With r²SCAN, we obtain for potassium lanthanum hafnium oxide (KLaHf2O6) (space group Amm2) a calculated smallest valence-to-conduction band gap at the same k-point of 4.042 eV.